Computed values

MgCuAl2 in Cmcm, (001) surface, 3.5 Å film by DFT (PBE) → density of states within about 0.2 eV of the Fermi level 0.780 states/eV per atom
GaAlAsSb in Pmm2, Sn substituting for Sb, under -3% of biaxial strain in the (001) plane ({001} on the underlying tetragonal axes), 1 in 8 by DFT (LDA) → theoretical gap between filled and empty levels 0.000 eV
wurtzite gallium monoarsenide in P6_3mc, #186 by PET-MAD-S 1.6 (machine-learned potential) → bulk modulus 64 GPa [measured: GaAs (zincblende, F-43m): bulk modulus 78.9 GPa (low-temperature limit)]
2H-stannic sulfide in P-3m1, #164, two-dimensional (2D) nanosheet, number of layers: 1 by r2SCAN+D3(BJ)-ATM → electron affinity 5.14 eV [measured: SnS2 (P-3m1): electron affinity 4.2 eV]
Ge2RbRu2 (010) in Fddd, #70, thickness t = 8.0 Å by DFT (PBE) → density of states within about 0.2 eV of the Fermi level 0.691 states/eV per atom
anti-CdI2-type disilver monofluoride, point defect C_F, 25% C doping by DFT (PBEsol) → lattice constant a 3.026 Å, lattice constant c 5.441 Å, mean distance from the doped site to its 6 nearest neighbours 2.262 Å, change in volume per atom -0.037 %
Cd2SeTe (11-20) in P3m1, #156, thickness t = 13.3 Å by HSE06@PBE → theoretical smallest direct gap 1.814 eV
SiTa (0001) in P6_3/mmc, #194, thickness t = 14.8 Å by DFT (LDA) → surface energy 1.59 J/m2
zinc-blende aluminum monophosphide in F-43m, #216 by DFT (r2SCAN) → volume 20.5 Å³/atom
TaMoN in P4/nmm, (100) surface, 6.2 Å film by DFT (r2SCAN) → work function 3.84 eV
Al3GaN2P2 in P3m1 by PET-OMAD-S (machine-learned potential) (remark: doubtful: the cell and its end members may not have kept one structure) → energy of mixing from Al2NP and Ga2NP in the P3m1 structure 29.87 meV/atom
tantalum(IV) selenide, point defect V_Ta⁰ in a sheet, 36-atom host supercell by DFT (PBE) → density of states within about 0.4 eV of the Fermi level 0.434 states/eV per atom